| Compound | Case | Theory | d(H–Si) of the new bond in the first product [Å] | Mayer bond order of the new H-Si bond in the first product | Length of the newly formed Si–F bond in the second product [Å] | Mayer bond order of the new Si-F bond in the second product | q(Si) (Hirshfeld, second product) [e] |
|---|---|---|---|---|---|---|---|
| gas-phase reaction HF + Si(OH)3(Si(OH)3) → SiH(OH)3 + SiF(OH)3 | second reactant: a molecular model of an oxygen vacancy, which is an Si-Si bond; surface modeled: silica | ωB97X-D3(BJ) | 1.48 | 0.96 | 1.59 | 1.14 | 0.59 |